I4/mcm Ba3SiO5(112) on P2/c InTaO4(110) by r2SCAN+rVV10 with HSE06 band edges => valence band offset (Ba3SiO5 relative to InTaO4) 2.81 eV, conduction band offset (Ba3SiO5 relative to InTaO4) 2.39 eV
BaZnO2 [P3121] by an estimate of the branch point (r2SCAN) => E_CNL − EV 2.20 eV
Ge3Te2Se [P-3m1] by r2SCAN+rVV10 => compression modulus 59 GPa
Fm-3m Pt (111)/P63/m Sr3GaN3 (0001) stack by r2SCAN+rVV10 => minimum distance across the interface d_min 2.21 angstrom, interface dipole potential step ΔV 3.11 eV
R-3 Y6WO12 (10-11)/C2/c Y2SiO5 (20-1) stack by r2SCAN+rVV10 => ideal work of separation (W_sep) 1.85 J m-2, minimum distance across the interface d_min 2.17 angstrom, interface dipole potential step ΔV -1.91 eV
LuRu on amorphous HfSiO4 by r²SCAN (remark: a learned potential made the glass) => workfunction of the detached gate metal 2.86 eV, unrelaxed interfacial separation energy per unit area 2.18 J m-2
Im-3m Ta(110) on P212121 BeO2H2(001), fit 3 by r2SCAN+rVV10 => minimum distance across the interface d_min 1.98 angstrom, interface dipole potential step ΔV 2.05 eV
P-4m2 AlInP2(100) [zincblende (110)] on Fm-3m PoO2(110) by r2SCAN+rVV10 with HSE06 band edges => valence band offset (AlInP2 relative to PoO2) 2.20 eV
R-3m CuAlO2(01-12) on Fm-3m NiO(100) by r2SCAN+rVV10 => ideal work of separation (W_sep) 2.06 J m-2, minimum distance across the interface d_min 1.95 angstrom, interface dipole potential step ΔV 0.973 eV
Pm-3m RuAl (110)/Ia-3 Y2O3 (110) stack by r2SCAN+rVV10 => minimum distance across the interface d_min 1.86 angstrom, interface dipole potential step ΔV 2.39 eV
R-3m AgInO2 (01-12)/P42/mnm TiO2 (100) stack by r2SCAN+rVV10 => ideal work of separation (W_sep) 0.893 J m-2, minimum distance across the interface d_min 1.85 angstrom, interface dipole potential step ΔV -1.19 eV
WSe2 on WSeS by r2SCAN+rVV10 with HSE06 band edges (remark: this method failed a lab check: barrier for holes) => valence band offset (WSeS relative to WSe2) -0.644 eV